DFT results

At the r2SCAN level, ordered CaBiO2I0.25Br0.25Cl0.5 (space group Cm, No. 8) shows a ΔE_f of -2.16 eV per atom.
According to OFR2, Ir2RhGa6 (space group P-3m1, No. 164) has an average DOS within approximately ±0.4 eV of the Fermi level of 0.422 states/eV per atom.